Computed values

Compound	Symmetry	Theory	Result
K2BaSiSe4	I-42m	HSE06	formation energy per atom -1.30 eV per atom
trigonal rhodium zinc antimonide (Rh3Zn2Sb)	P-3m1	r2SCAN	mean atomic volume 14.5 Å³/atom